Calculated properties

Q: What does DFT (PBEsol) give for a (0001) slab of ilmenite-type zinc metatitanate (space group No. 148) (film thickness 9.2 Å)?
A: The calculated smallest direct gap is 3.262 eV.
In the lab, bulk ZnTiO3 (R-3) shows a band gap of 3.1 eV.

Q: What does DFT (PBEsol) give for the (100) surface of β-Ga2O3 (space group C2/m) (11.9 Å film)?
A: The calculated smallest direct gap is 2.208 eV.
As measured, bulk Ga2O3 (β, C2/m) has a smallest direct gap of 4.9 eV (ARPES).